Computed values

CoNi3Al3 (space group Imm2), (1 0 0)-oriented surface, 6.6 Å thick film | EAM (force field) | surface energy σ: 2.26 J/m2
LaIr2B2C (space group I4/mmm), (1 0 0)-oriented surface, 3.8 Å thick film | DFT-PBEsol | surface energy σ: 2.28 J/m2
HgP2 (space group P4_32_12), (1 0 0)-oriented surface, 7.9 Å thick film | DFT-PBEsol | surface energy σ: 0.71 J/m2
HfTiN (space group C2/m), (0 0 1)-oriented surface, 14.5 Å thick film | DFT (r2SCAN) | surface energy σ: 1.94 J/m2